Calculated properties

1. wurtzite AlN (P63mc), Cr on Al's site, charge -1, spin 2, about C3v symmetry, nucleus: N with 4 Al at 1.87 to 1.90 Å, 4.8 Å from the atom with the most spin, mean of 6 alike: HSE06 isotropic ¹⁴N hyperfine coupling a 0.41 MHz, axial ¹⁴N hyperfine coupling b (A∥ = a + 2b) 0.08 MHz, quadrupole coupling eQVzz/h of ¹⁴N -0.32 MHz, field-gradient asymmetry η 0.13, net spin on the atom (in its Voronoi cell) 0.003 electrons, net p spin on the atom (in its PAW sphere) 0.002 electrons
2. wurtzite GaN (P63mc), As on N's site next to Ca on Ga's site, charge 0, spin 1/2, about C3v symmetry, nucleus: N with 3 Ga at 1.88 to 1.91 Å and 1 Ca at 2.19 Å, 3.52 Å from the atom with the most spin, mean of 3 alike: DD-PBE0 on HSE06 geometries isotropic ¹⁴N hyperfine coupling a 1.39 MHz, axial ¹⁴N hyperfine coupling b (A∥ = a + 2b) 1.17 MHz, quadrupole coupling eQVzz/h of ¹⁴N -2.94 MHz, net spin on the atom (in its Voronoi cell) 0.021 electrons